When Si–Sn oxidation by HO2⁻(aq) in SiGeSn modeled as the SiH3-SnH3 cluster (reactants plus 3 explicit H2O, etchant conc. 1 M, multistep oxidative route) is calculated with DLPNO-CCSD(T)/CBS//B3LYP-D4 plus ωB97M-V/SMD solvation (remark: this method missed its lab check), the relative Gibbs energy of the pre-reactive complex (25 °C, separated reactants as zero) is 16.6 kJ/mol, the Gibbs energy of activation Δ‡G for TS1 measured from the isolated reactants (formation of the Si-O bond, 25 °C) is 35.0 kJ/mol, the ΔG(INT) vs. separated reactants (adduct, 25 °C) is 20.4 kJ/mol, the Gibbs free energy change from the free reactants to the second transition state (Sn–O bond forms as the Si–Sn and O–O bonds break and hydrogen is transferred) at 25 °C is 34.8 kJ/mol and the relative free energy of the product complex (PC) at 25 °C, with the sum of the isolated reactants set to zero is -421.6 kJ/mol.

When the wet-etch reaction in which HF in water breaks the Si-Si bond of silicon modeled as a Si(OH)2F-SiH3 cluster (explicit solvation by 3 further H2O, 1 mol dm⁻³ etchant, by an associative mechanism) is calculated with ωB97M-V/C-PCM//B3LYP-D4 (remark: this method missed its lab check), the relative Gibbs energy of the pre-reactive complex (25 °C, separated reactants as zero) is 25.0 kJ/mol, the ΔG(separated reactants → TS1) for Si-F formation with 2 H transfers at 25 °C is 43.3 kJ/mol, the ΔG(INT) vs. separated reactants (adduct, 25 °C) is 31.1 kJ/mol, the ΔG(25 °C) for separated reactants → TS2 (3 H transfers accompanying Si–Si cleavage) is 91.3 kJ/mol and the relative free energy of the product complex (PC) at 25 °C, with the sum of the isolated reactants set to zero is -116.4 kJ/mol.

We ran ωB97M-V/SMD//B3LYP-D4 on the attack of water on silicon (modeled by the SiH(SiH3)2-H cluster), aided by NH3(aq), with rupture of the Si–H bond (explicit solvation by 3 further H2O, 1 mol dm⁻³ etchant, by an associative mechanism) (remark: this method missed its lab check) and found that its relative Gibbs energy of the pre-reactive complex (25 °C, separated reactants as zero) is 27.5 kJ/mol, its G_rel of the Si–O bond-forming, H-transfer transition state TS1 (25 °C, zero at separated reactants) is 79.5 kJ/mol, its ΔG(INT) vs. separated reactants (adduct, 25 °C) is 74.7 kJ/mol, its ΔG‡ of TS2 (Si–H scission with H transfer, 25 °C) measured from the separated reactants is 94.4 kJ/mol and its relative free energy of the product complex (PC) at 25 °C, with the sum of the isolated reactants set to zero is -22.7 kJ/mol.

We ran LC-ωPBE-D3(BJ)/SMD//B3LYP-D4 on the aqueous cleavage of the Ti-N bond of Ti(OOH)(OH)2-NHTi(OH)3 (a cluster model of titanium nitride in peroxide) by HF (1 M etchant, 3 more waters treated explicitly, bond from the metal to the incoming group forms first) (remark: this method missed its lab check; includes the metal's uptake of water; the metal may hold too few waters; forms with a further bridge, which can be much lower, were left out) and found that its relative Gibbs energy of the pre-reactive complex (25 °C, separated reactants as zero) is 13.5 kJ/mol, its G_rel of the Ti–F bond-forming, H-transfer transition state TS1 (25 °C, zero at separated reactants) is 15.0 kJ/mol, its Gibbs free energy of the intermediate (bond intact, new non-water ligand on the metal) relative to the separated reactants at 25 °C is -37.2 kJ/mol, its Gibbs energy at 25 °C of the second transition state, where the titanium–nitrogen bond breaks, referenced to infinitely separated reactants is 1.5 kJ/mol and its relative free energy of the product complex (PC) at 25 °C, with the sum of the isolated reactants set to zero is -72.3 kJ/mol.

We ran ωB97M-V/SMD//B3LYP-D4 on the aqueous cleavage of the Si-O bond of Si(OH)2-O in the ring Si(OH)2O(Si(OH)2O)3 (a cluster model of SiO2) by F⁻ (explicit solvation by 3 further H2O, 1 mol dm⁻³ etchant, by an associative mechanism) (remark: this method missed its lab check) and found that its relative Gibbs energy of the pre-reactive complex (25 °C, separated reactants as zero) is -15.5 kJ/mol, its Gibbs energy of activation Δ‡G for TS1 measured from the isolated reactants (formation of the Si-F bond, 25 °C) is 15.3 kJ/mol, its ΔG(INT) vs. separated reactants (adduct, 25 °C) is -1.2 kJ/mol, its Gibbs energy at 25 °C of the second transition state, where the silicon–oxygen bond breaks, referenced to infinitely separated reactants is 32.4 kJ/mol and its relative free energy of the product complex (PC) at 25 °C, with the sum of the isolated reactants set to zero is 3.1 kJ/mol.

When F⁻-induced Si–H bond scission in the SiGeSn model cluster Si(SiH3)(SnH3)(OH)–H in water (3 further explicit waters, etchant at 1 mol/L) is calculated with ωB97M-V/SMD//B3LYP-D4 (remark: this method missed its lab check), the relative Gibbs energy of the pre-reactive complex (25 °C, separated reactants as zero) is 21.2 kJ/mol and the relative free energy of the product complex (PC) at 25 °C, with the sum of the isolated reactants set to zero is -40.9 kJ/mol.

When H3O⁺-assisted Si–N bond scission by HF in water at a corner Si(NH2)-NH unit of the silicon nitride cage cluster Si4(NH)6 with its remaining corners capped by H (reactants plus 3 explicit H2O, preformed etchant complex conc. 1 M, direct non-adduct route) is calculated with LC-ωPBE-D3(BJ)/SMD//B3LYP-D4 (remark: this method missed its lab check), the relative Gibbs energy of the pre-reactive complex (25 °C, separated reactants as zero) is -36.7 kJ/mol, the ΔG(25 °C) for separated reactants → TS (Si–N cleavage with Si–F formation and 2 H transfers) is -20.6 kJ/mol and the relative free energy of the product complex (PC) at 25 °C, with the sum of the isolated reactants set to zero is -182.1 kJ/mol.

When the aqueous cleavage of the Ge-Ge bond of GeH2(GeH3)-GeH3 (a cluster model of germanium) by HF with H3O⁺ (reactants plus 3 explicit H2O, preformed etchant complex conc. 1 M, direct non-adduct route) is calculated with r²SCAN-D4/SMD//B3LYP-D4 (remark: this method missed its lab check), the relative Gibbs energy of the pre-reactive complex (25 °C, separated reactants as zero) is 28.7 kJ/mol, the Gibbs energy of activation Δ‡G at 25 °C referenced to the separated reactants (Ge–F bond making, Ge–Ge bond breaking, 3 hydrogen transfers) is 173.5 kJ/mol and the relative free energy of the product complex (PC) at 25 °C, with the sum of the isolated reactants set to zero is 30.4 kJ/mol.

We ran LC-ωPBE-D3(BJ)/SMD//B3LYP-D4 on the aqueous reaction of OH⁻ and N(CH3)4⁺ with Si(NH2)3-NHSiH3 (a model cluster for Si3N4) that breaks the Si–N bond (with 3 extra water molecules treated explicitly, 1 mol L⁻¹ preassembled etchant, via an associative pathway) (remark: this method missed its lab check) and found that its relative Gibbs energy of the pre-reactive complex (25 °C, separated reactants as zero) is 24.1 kJ/mol, its Gibbs energy of activation Δ‡G for TS1 measured from the isolated reactants (formation of the Si-O bond, 25 °C) is 74.4 kJ/mol, its relative free energy ΔG of the adduct IM1 at 25 °C (separated reactants taken as zero) is 34.4 kJ/mol, its Gibbs free energy of the second transition state (H transfer) relative to the separated reactants at 25 °C is 34.3 kJ/mol, its ΔG of the second intermediate vs. separated reactants (adduct, 25 °C) is 14.7 kJ/mol and its relative Gibbs energy of intermediate 3 (adduct, 25 °C, separated reactants = 0) is 62.0 kJ/mol.

We ran ωB97M-V/C-PCM//B3LYP-D4 on the aqueous cleavage of the Y-O bond of Y(OH)2(H2O)-OSi(OH)3 (a cluster model of a silicate of Y) by acid hydrolysis with H3O⁺ (hydrolysis reaction, 3 additional explicit waters, etchant concentration 1 mol/L) (remark: this method missed its lab check; includes the metal's uptake of water; the metal may hold too few waters; forms with a further bridge, which can be much lower, were left out) and found that its relative Gibbs energy of the pre-reactive complex (25 °C, separated reactants as zero) is -134.0 kJ/mol, its Gibbs free energy of activation for Y–O bond cleavage at 25 °C relative to the separated reactants is -88.4 kJ/mol and its relative free energy of the product complex (PC) at 25 °C, with the sum of the isolated reactants set to zero is -89.4 kJ/mol.

We ran ωB97M-V/C-PCM//B3LYP-D4 on the aqueous cleavage of the Si-O bond of Si(OH)-O at a corner of the cage Si4O6, whose other corners bear H (a cluster model of SiO2) by acid hydrolysis with H3O⁺ (3 further explicit waters, etchant at 1 mol/L, associative path) (remark: this method missed its lab check; probably too high, as the hydronium must stay beside the bond) and found that its relative Gibbs energy of the pre-reactive complex (25 °C, separated reactants as zero) is 36.9 kJ/mol, its Gibbs energy of activation Δ‡G for TS1 measured from the isolated reactants (formation of the Si-O bond, 25 °C) is 74.6 kJ/mol, its ΔG(INT) vs. separated reactants (adduct, 25 °C) is 71.9 kJ/mol, its ΔG‡ of TS2 (Si–O scission with 2 H transfers, 25 °C) measured from the separated reactants is 71.1 kJ/mol and its relative free energy of the product complex (PC) at 25 °C, with the sum of the isolated reactants set to zero is -15.4 kJ/mol.

We ran PBE0-D3(BJ)/SMD//B3LYP-D4 on the wet-etch step in which aqueous H2F3⁻ breaks the Si-Ge bond of the SiGe cluster model Si(GeH3)(OH)2-GeH3 (explicit solvation by 3 further H2O, 1 mol dm⁻³ etchant, by an associative mechanism) (remark: this method missed its lab check) and found that its relative Gibbs energy of the pre-reactive complex (25 °C, separated reactants as zero) is 9.4 kJ/mol, its G_rel of the Si–F bond-forming, H-transfer transition state TS1 (25 °C, zero at separated reactants) is 52.9 kJ/mol, its relative free energy ΔG of the adduct IM1 at 25 °C (separated reactants taken as zero) is 30.3 kJ/mol, its Gibbs free energy of TS2 (2 H transfers) relative to the separated reactants at 25 °C is 38.7 kJ/mol, its ΔG of the second intermediate vs. separated reactants (adduct, 25 °C) is 39.8 kJ/mol and its free energy of the third transition state (Si-Ge bond breaking) with respect to the isolated reactants at 25 °C is 39.5 kJ/mol.

We ran PBE0-D3(BJ)/SMD//B3LYP-D4 on the aqueous cleavage of the Hf-N bond of Hf(OH)3-NHHf(OH)3 (a cluster model of the oxidised surface of a nitride of Hf) by F⁻ (3 further explicit waters, etchant at 1 mol/L, a path on which the metal first binds the new group) (remark: this method missed its lab check; includes the metal's uptake of water; the metal may hold too few waters; forms with a further bridge, which can be much lower, were left out) and found that its relative Gibbs energy of the pre-reactive complex (25 °C, separated reactants as zero) is -111.3 kJ/mol, its G_rel of the Hf–F bond-forming, H-transfer transition state TS1 (25 °C, zero at separated reactants) is -101.2 kJ/mol, its Gibbs free energy of the intermediate (bond intact, new non-water ligand on the metal) relative to the separated reactants at 25 °C is -164.1 kJ/mol, its Gibbs energy at 25 °C of the second transition state, where the hafnium–nitrogen bond breaks, referenced to infinitely separated reactants is -89.4 kJ/mol and its relative free energy of the product complex (PC) at 25 °C, with the sum of the isolated reactants set to zero is -195.5 kJ/mol.

When aqueous-phase scission of the germanium–silicon bond in Ge(SiH3)(OH)2-SiH3 (a molecular model for SiGe) by HCl (reactants plus 3 explicit H2O, preformed etchant complex conc. 1 M, direct non-adduct route) is calculated with PBE0-D3(BJ)/SMD//B3LYP-D4 (remark: this method missed its lab check), the relative Gibbs energy of the pre-reactive complex (25 °C, separated reactants as zero) is 5.5 kJ/mol, the free energy of activation for step 1 (Ge-Si bond rupture with Ge-Cl bond formation) relative to the separate reactants at 25 °C is 138.5 kJ/mol, the Gibbs free energy of the intermediate (bond cleaved, new group on the central atom) relative to the separated reactants at 25 °C is 134.6 kJ/mol and the relative free energy of the product complex (PC) at 25 °C, with the sum of the isolated reactants set to zero is -13.6 kJ/mol.

We ran ωB97M-V/SMD//B3LYP-D4 on the aqueous-phase H2O2 oxidation of the SiH2(OH)-SiH3 cluster model of Si at its Si-Si bond (reactants plus 3 explicit H2O, etchant conc. 1 M, multistep oxidative route) (remark: this method missed its lab check) and found that its relative Gibbs energy of the pre-reactive complex (25 °C, separated reactants as zero) is 23.0 kJ/mol, its ΔG(separated reactants → TS1) for Si-O formation with 2 H transfers at 25 °C is 76.6 kJ/mol, its relative free energy ΔG of the adduct IM1 at 25 °C (separated reactants taken as zero) is 73.8 kJ/mol, its Gibbs free energy of TS2 (2 H transfers) relative to the separated reactants at 25 °C is 75.7 kJ/mol, its ΔG of the second intermediate vs. separated reactants (adduct, 25 °C) is 35.8 kJ/mol and its Gibbs energy of the third transition state relative to the separated reactants (Si-O forms, Si-Si breaks, O-O breaks and H transfer, 25 °C) is 90.0 kJ/mol.

When the aqueous oxidation of the Si-Si bond of Si(OH)F2-SiH3 (a cluster model of silicon) by HO2⁻ (3 further explicit waters, etchant at 1 mol/L, multistep oxidation) is calculated with DLPNO-CCSD(T)/CBS//B3LYP-D4 plus ωB97M-V/SMD solvation (remark: this method missed its lab check), the relative Gibbs energy of the pre-reactive complex (25 °C, separated reactants as zero) is -29.4 kJ/mol, the ΔG(separated reactants → TS1) for Si-O formation with 2 H transfers at 25 °C is 12.5 kJ/mol, the ΔG(INT) vs. separated reactants (adduct, 25 °C) is -35.9 kJ/mol, the Gibbs free energy of TS2 (Si–O formation, Si–Si and O–O cleavage, H transfer) relative to the separated reactants at 25 °C is -14.7 kJ/mol and the relative free energy of the product complex (PC) at 25 °C, with the sum of the isolated reactants set to zero is -598.5 kJ/mol.

We ran ωB97M-V/SMD//B3LYP-D4 on the oxidation of the Si-H bond in the SiGe cluster model Si(GeH3)(SiH3)2-H by aqueous peracetic acid (3 extra explicit waters, c(etchant) = 1 mol/L, oxidation in one step) (remark: this method missed its lab check) and found that its relative Gibbs energy of the pre-reactive complex (25 °C, separated reactants as zero) is 23.0 kJ/mol and its relative free energy of the product complex (PC) at 25 °C, with the sum of the isolated reactants set to zero is -385.2 kJ/mol.

We ran LC-ωPBE-D3(BJ)/SMD//B3LYP-D4 on aqueous-phase scission of the germanium–oxygen bond in Ge(OH)3-OGeH3 (a molecular model for GeO2) by H3PO4 (explicit solvation by 3 further H2O, 1 mol dm⁻³ etchant, by an associative mechanism) (remark: this method missed its lab check) and found that its relative Gibbs energy of the pre-reactive complex (25 °C, separated reactants as zero) is 18.2 kJ/mol, its Gibbs energy of activation Δ‡G for TS1 measured from the isolated reactants (formation of the Ge-O bond, 25 °C) is 31.6 kJ/mol, its relative free energy ΔG of the adduct IM1 at 25 °C (separated reactants taken as zero) is 23.2 kJ/mol, its Gibbs free energy of the second transition state (H transfer) relative to the separated reactants at 25 °C is 25.5 kJ/mol, its ΔG of the second intermediate vs. separated reactants (adduct, 25 °C) is 29.2 kJ/mol and its free energy of the third transition state (Ge-O bond breaking) with respect to the isolated reactants at 25 °C is 39.8 kJ/mol.

When the wet-etch step in which aqueous OH⁻ breaks the Si-Ge bond of the SiGe cluster model SiH(SiH3)2-GeH3 (explicit solvation by 3 further H2O, 1 mol dm⁻³ etchant, by an associative mechanism) is calculated with ωB97M-V/SMD//B3LYP-D4 (remark: this method missed its lab check), the relative Gibbs energy of the pre-reactive complex (25 °C, separated reactants as zero) is 32.0 kJ/mol, the Gibbs energy of activation Δ‡G for TS1 measured from the isolated reactants (formation of the Si-O bond, 25 °C) is 52.4 kJ/mol, the relative free energy ΔG of the adduct IM1 at 25 °C (separated reactants taken as zero) is 23.0 kJ/mol, the Gibbs energy at 25 °C of the second transition state, where the silicon–germanium bond breaks, referenced to infinitely separated reactants is 56.8 kJ/mol, the Gibbs energy of the 2nd intermediate with respect to the infinitely separated reactants at 25 °C (bond ruptured, new group attached to the centre) is 15.9 kJ/mol and the Gibbs energy ΔG of transition state 3 (hydrogen transfer step) with respect to infinitely separated reactants at 25 °C is 36.3 kJ/mol.

When the wet-etch step in which aqueous HF2⁻ breaks the Si-N bond of the SiCN cluster model Si(OH)3-N(CH3)2 (explicit solvation by 3 further H2O, 1 mol dm⁻³ etchant, by an associative mechanism) is calculated with PBE0-D3(BJ)/SMD//B3LYP-D4 (remark: this method missed its lab check), the relative Gibbs energy of the pre-reactive complex (25 °C, separated reactants as zero) is -13.1 kJ/mol, the Gibbs energy of activation Δ‡G for TS1 measured from the isolated reactants (formation of the Si-F bond, 25 °C) is 21.2 kJ/mol, the ΔG(INT) vs. separated reactants (adduct, 25 °C) is -33.4 kJ/mol, the G(TS2) − G(separated reactants) for Si–N bond breaking with H transfer at 25 °C is -30.0 kJ/mol and the relative free energy of the product complex (PC) at 25 °C, with the sum of the isolated reactants set to zero is -71.6 kJ/mol.

We ran ωB97M-V/SMD//B3LYP-D4 on In–As oxidation by HO2⁻(aq) in InAs modeled as the In(OH)2(H2O)-AsH2 cluster (reactants plus 3 explicit H2O, etchant conc. 1 M, multistep oxidative route) (remark: this method missed its lab check; includes the metal's uptake of water; the metal may hold too few waters) and found that its relative Gibbs energy of the pre-reactive complex (25 °C, separated reactants as zero) is -36.7 kJ/mol, its Gibbs energy of the intermediate relative to the separated reactants (with the bond whole and no new group other than water on the metal after the oxidant has split, 25 °C) is -283.7 kJ/mol, its Gibbs energy at 25 °C of the second transition state, where the indium–arsenic bond breaks, referenced to infinitely separated reactants is -269.2 kJ/mol and its relative free energy of the product complex (PC) at 25 °C, with the sum of the isolated reactants set to zero is -305.1 kJ/mol.

When the aqueous cleavage of the Si-Si bond of SiH2-SiH2 in the ring SiH2(SiH2)3 (a cluster model of amorphous silicon) by water (adduct-free direct route in pure H₂O, 3 explicit waters in addition to the reactants) is calculated with ωB97M-V/SMD//B3LYP-D4 (remark: this method missed its lab check), the relative Gibbs energy of the pre-reactive complex (25 °C, separated reactants as zero) is 20.6 kJ/mol, the Gibbs energy of activation Δ‡G at 25 °C for step 1 (silicon–oxygen bond formation, silicon–silicon bond cleavage and hydrogen transfer) referenced to the separated reactants is 89.1 kJ/mol, the Gibbs free energy of the intermediate (bond cleaved, new group on the central atom) relative to the separated reactants at 25 °C is 60.6 kJ/mol, the Gibbs free energy of TS2 (2 H transfers) relative to the separated reactants at 25 °C is 61.6 kJ/mol and the relative free energy of the product complex (PC) at 25 °C, with the sum of the isolated reactants set to zero is -93.3 kJ/mol.

When the aqueous cleavage of the Si-O bond of SiH(SiH3)2-OH (a cluster model of silicon) by F⁻ (explicit solvation by 3 further H2O, 1 mol dm⁻³ etchant, by an associative mechanism) is calculated with DLPNO-CCSD(T)/CBS//B3LYP-D4 plus ωB97M-V/SMD solvation (remark: this method missed its lab check), the relative Gibbs energy of the pre-reactive complex (25 °C, separated reactants as zero) is 23.3 kJ/mol, the Gibbs energy of activation Δ‡G for TS1 measured from the isolated reactants (formation of the Si-F bond, 25 °C) is 51.4 kJ/mol, the ΔG(INT) vs. separated reactants (adduct, 25 °C) is 40.6 kJ/mol, the ΔG‡ of TS2 (Si–O scission with 2 H transfers, 25 °C) measured from the separated reactants is 92.8 kJ/mol and the relative free energy of the product complex (PC) at 25 °C, with the sum of the isolated reactants set to zero is 40.3 kJ/mol.

We ran r²SCAN-D4/SMD//B3LYP-D4 on the aqueous cleavage of the Ge-H bond of Ge(SiH3)3-H (a cluster model of SiGe) by water (3 further explicit waters, in pure water, direct path with no adduct) (remark: this method missed its lab check) and found that its relative Gibbs energy of the pre-reactive complex (25 °C, separated reactants as zero) is 19.5 kJ/mol, its free energy change at 25 °C from the separate reactants to the transition state for Ge-O bond making, Ge-H bond breaking and H transfer is 181.5 kJ/mol and its relative free energy of the product complex (PC) at 25 °C, with the sum of the isolated reactants set to zero is 30.5 kJ/mol.